First-principles data

When the reaction BH2* + H* → BH* + H2(g) (elimination from an adsorbed fragment; the group's H leaves with the other site's H, and its B atom bonds to that site) at two bonded surface atoms (Ge-BH2 and Ge-H) on otherwise H-terminated Ge(110) (cell cross-section 1.36 nm² parallel to the surface) is calculated with rev-vdW-DF2//r²SCAN+rVV10 (remark: not checked against measurements; other bonds change too), the E$_{rxn}$ to fully separated products is 1.28 eV. When loss of a C atom from CNH* to the Al/Ru-terminated RuAl(110) surface, leaving NH* + C* is calculated with optB88-vdW//rev-vdW-DF2 (remark: not checked against measurements), the surface reaction energy ΔE, each adsorbate in its own cell is -0.60 eV. When Hf(NH$_{3}$)F$_{4}$* → Hf(NH$_{2}$)(HF)F$_{3}$* on Hf/N-terminated HfN(100) is calculated with optB88-vdW//rev-vdW-DF2 (remark: this method puts whole depositions too far uphill), the surface reaction energy ΔE, each adsorbate in its own cell is 1.39 eV. We ran optB88-vdW//rev-vdW-DF2 on loss of a C atom from CCCCC* to the Al/Co-terminated CoAl(110) surface, leaving CCCC* + C* (remark: not checked against measurements) and found that its surface reaction energy ΔE, each adsorbate in its own cell is -0.29 eV. We ran RPBE//rev-vdW-DF2 on the decomposition CH$_{2}$CCHCHCHCHCC* → CCHCHCHCHCC* + CH$_{2}$* on θ-CuAl$_{2}$(101) with Al/Cu termination (remark: not checked against measurements) and found that its surface reaction energy ΔE, each adsorbate in its own cell is 0.36 eV. When the reaction Ti(CH3)Cl3* + Si* → Ti(CH3)Cl2* + SiCl* on Si/Ti-terminated C54-TiSi2(131) (axes a < b < c) is calculated with RPBE//rev-vdW-DF2 (remark: this method puts whole depositions too far uphill), the surface reaction energy ΔE, each adsorbate in its own cell is -0.28 eV. We ran HSE06-D3(BJ)//r²SCAN+rVV10 with a ωB97M-V cluster correction on the etch step (*Si)GeH(OH)2 + H(g) → *Si• + GeH2(OH)2(g) (H• breaking the last Ge-Si back bond, from the Ge side) on Si(111), with one H on each top Si atom (1.15 nm² cell) (remark: not checked against measurements) and found that its reaction energy from separated reactants to separated products is -0.68 eV, its energy change on forming the adsorbed products from the separated reactants is -0.94 eV and its desorption energy of the gas-phase product is 0.26 eV. When the reaction Al(C$_{2}$H$_{5}$)Br* → AlBr* + C$_{2}$H$_{5}$* on Al-terminated D0₂₃-ZrAl$_{3}$(110) is calculated with optB88-vdW//rev-vdW-DF2 (remark: this method puts whole depositions too far uphill), the surface reaction energy ΔE, each adsorbate in its own cell is 0.40 eV. When the reaction H2 → H* + H* (dissociative adsorption) on uncovered β-Ga$_{2}$O$_{3}$(010) (cell cross-section 1.37 nm² parallel to the surface) is calculated with RPBE//r²SCAN+rVV10 (remark: not checked against measurements; a product with both H on O may be much lower), the reaction energy with the separated reactants as the zero of energy, to the product is -0.69 eV. When the dissociation of adsorbed CH$_{3}$CH$_{2}$OH into adsorbed CH$_{3}$CH$_{2}$O and H on CO-precovered Mo(110) (10.7 CO per nm²) (1.12 nm² of surface per periodic cell) is calculated with rev-vdW-DF2 (remark: not checked against measurements), the surface reaction energy ΔE, each adsorbate in its own cell is -1.03 eV. When the reaction Ru(dmpd)2* → Ru(CH3C(CH)CHC(CH2)CH3)(dmpd)* + H* on Ru(0001) (dmpd: 2,4-dimethylpentadienyl) is calculated with r²SCAN+rVV10//rev-vdW-DF2 (remark: this method puts whole depositions too far uphill), the surface reaction energy ΔE, each adsorbate in its own cell is -3.22 eV. We ran ωB97M-V//r²SCAN+rVV10 on the etch step (*O)SiF3 + HCl(g) + H2O(g) → *OH + H2O(g) + SiClF3(g) (HCl breaking the last Si-O back bond, with H2O as the proton's relay; once the site has reacted with 2 HF) on amorphous SiO$_{2}$ surface with an OH density of 4.1 nm⁻² (four-coordinate silicon site, initial bond distances 1.56, 1.57 and 1.57 Å to fluorine and 1.60 Å to oxygen, 1.45 nm² cell) (remark: not checked against measurements; one patch of a glass that a learned potential made; one site of one small amorphous model; the surface is metastable, as it has a lower form) and found that its reaction energy from the separated reactants to the separated products is 0.38 eV, its energy of the adsorbed product state with respect to the separated reactants is -0.32 eV and its E$_{des}$,total (both gaseous products) is 0.70 eV.